Formula & Space group & Case & Functional & Result & experiment \\
\hline
ordered Mg₀.₅Zn₀.₅O & R3̄m & - & r2SCAN & calculated density 5.32 g/cm³; energy above the convex hull of competing phases 50 meV atom⁻¹; E_coh 4.47 eV per atom & - \\
Fe4RuSi5 & P4/mmm & - & r2SCAN & calculated density 7.26 g/cm³; energy above the convex hull of competing phases 43 meV atom⁻¹ & - \\
praseodymium magnesium nickel oxide (Pr₂MgNiO₆) & P6₃mc & - & r2SCAN & calculated density 6.69 g/cm³ & - \\
Sc3NbN4 & Pm-3m & - & PBEsol & calculated density 5.46 g/cm³; energy above the convex hull of competing phases 37 meV atom⁻¹; density of states at the Fermi level 0.21 per eV per atom & - \\
lanthanum nickel tantalum oxide (La₃Ni₂TaO₉) & P2₁/c & - & r²SCAN+U & calculated density 7.54 g/cm³; energy above the convex hull of competing phases 4 meV atom⁻¹ & - \\
ThNpO4 & P4/mmm & - & r²SCAN+U & calculated density 10.51 g/cm³; energy above the convex hull of competing phases 13 meV atom⁻¹ & - \\
intermetallic V₂ReTc & Fm3̄m & - & r2SCAN & calculated density 11.70 g/cm³; energy above the convex hull of competing phases 3 meV atom⁻¹; E_coh 6.23 eV per atom; density of states at the Fermi level 0.40 per eV per atom & - \\
NiAs-type TiSe & P63/mmc & - & r²SCAN+D4 & calculated density 5.91 g/cm³; energy above the convex hull of competing phases 40 meV atom⁻¹; density of states at the Fermi level 0.54 per eV per atom & - \\
intermetallic PdBi₃ & Im3̄ & - & r²SCAN+rVV10 & calculated density 10.26 g/cm³; energy above the convex hull of competing phases 38 meV atom⁻¹; E_coh 3.15 eV per atom; density of states at the Fermi level 0.51 per eV per atom & - \\
LiGeTe₂ & P1̄ & - & r2SCAN & calculated density 4.74 g/cm³; energy above the convex hull of competing phases -14 meV atom⁻¹; E_coh 3.00 eV per atom & LiGeTe2 (triclinic): density 4.9 g/cm³ (X-ray density) \\
YGeSbTe₄ & Pnma & - & r2SCAN & calculated density 5.53 g/cm³; energy above the convex hull of competing phases 57 meV atom⁻¹; E_coh 3.42 eV per atom & - \\
titanium tin oxide (TiSn₅O₁₂) & Pc & - & HSE06 & calculated density 6.53 g/cm³; energy above the convex hull of competing phases 16 meV atom⁻¹ & - \\
Cs₂Sr₂BiAsO₆ & P2₁ & - & r2SCAN & calculated density 4.88 g/cm³; energy above the convex hull of competing phases 100 meV atom⁻¹; E_coh 4.29 eV per atom & - \\
Tl2O & P-3m1 & - & rev-vdW-DF2 & calculated density 9.92 g/cm³; energy above the convex hull of competing phases -85 meV atom⁻¹ & Tl2O (rhombohedral, R-3m): density 10.36 g/cm³ \\
rubidium platinum germanide (Rb₂Pt₂Ge) & Immm & - & r2SCAN & calculated density 8.03 g/cm³; energy above the convex hull of competing phases 73 meV atom⁻¹; E_coh 3.64 eV per atom; density of states at the Fermi level 0.47 per eV per atom & - \\
Dy2Ti2O7 & Fd-3m & - & r2SCAN & calculated density 6.89 g/cm³; energy above the convex hull of competing phases 13 meV atom⁻¹ & density 6870 kg/m³ \\
intermetallic LiAgPb & P6₃/mmc & - & r2SCAN & calculated density 8.36 g/cm³; energy above the convex hull of competing phases 60 meV atom⁻¹; E_coh 2.57 eV per atom; density of states at the Fermi level 0.28 per eV per atom & - \\
magnesium indium boride (Mg₃InB₅) & P3̄m1 & - & r2SCAN & calculated density 3.77 g/cm³; energy above the convex hull of competing phases 25 meV atom⁻¹; E_coh 4.42 eV per atom; density of states at the Fermi level 0.23 per eV per atom & - \\
Ag₃AuIn₂Ga₂Te₈ & P4̄ & - & r²SCAN+rVV10 & calculated density 6.27 g/cm³; energy above the convex hull of competing phases 15 meV atom⁻¹; E_coh 3.08 eV per atom & - \\
intermetallic SrLa₃Mn₄Sn₄ & P4mm & - & r2SCAN & calculated density 6.17 g/cm³; energy above the convex hull of competing phases 40 meV atom⁻¹; E_coh 3.85 eV per atom; density of states at the Fermi level 0.59 per eV per atom & - \\
intermetallic Sc₂Tc₃Ru & P6₃/mmc & - & r2SCAN & calculated density 8.09 g/cm³; energy above the convex hull of competing phases -6 meV atom⁻¹; E_coh 5.89 eV per atom; density of states at the Fermi level 1.03 per eV per atom & - \\
CuGe₂Si₄As₃ & Imm2 & - & HSE06 & calculated density 4.32 g/cm³; energy above the convex hull of competing phases 37 meV atom⁻¹ & - \\
bismuth tin telluride (Bi₂Sn₃Te₆) & C2/m & - & r²SCAN+rVV10 & calculated density 6.86 g/cm³; energy above the convex hull of competing phases 32 meV atom⁻¹; E_coh 3.02 eV per atom & - \\
calcium cobalt germanide (Ca₃Co₄Ge₄) & I4̄3m & - & r2SCAN & calculated density 5.58 g/cm³; energy above the convex hull of competing phases 19 meV atom⁻¹; E_coh 4.13 eV per atom; density of states at the Fermi level 0.52 per eV per atom & - \\
delafossite silver indium oxide & R3̄m & - & r2SCAN & calculated density 7.17 g/cm³; energy above the convex hull of competing phases -31 meV atom⁻¹; E_coh 3.98 eV per atom & - \\
MoTeSe & Pnma & - & r²SCAN+rVV10 & calculated density 7.01 g/cm³; energy above the convex hull of competing phases 23 meV atom⁻¹; E_coh 4.24 eV per atom & - \\
Nb2SiTe4 & P21/c & - & r²SCAN+rVV10 & calculated density 6.65 g/cm³; energy above the convex hull of competing phases -29 meV atom⁻¹; E_coh 4.62 eV per atom & - \\
sodium aluminum silicide (Na₄Al₄Si₁₉) & I4̄3m & - & r2SCAN & calculated density 2.21 g/cm³; energy above the convex hull of competing phases 91 meV atom⁻¹; E_coh 3.95 eV per atom & - \\
ordered Na₀.₅Li₀.₅Sb & P2₁/c & - & r²SCAN+rVV10 & calculated density 4.24 g/cm³; energy above the convex hull of competing phases 36 meV atom⁻¹; E_coh 2.51 eV per atom & - \\
LaYTi₂O₅S₂ & I4mm & - & r2SCAN & calculated density 4.55 g/cm³; energy above the convex hull of competing phases 10 meV atom⁻¹; E_coh 6.60 eV per atom & - \\
calcium magnesium oxide (Ca₄MgO₅) & C2/m & no spin & r²SCAN+U & calculated density 3.40 g/cm³ & - \\
magnesium hafnium boride (Mg₂HfB₆) & Cmmm & - & r2SCAN & calculated density 5.59 g/cm³; energy above the convex hull of competing phases 19 meV atom⁻¹; E_coh 5.68 eV per atom; density of states at the Fermi level 0.16 per eV per atom & - \\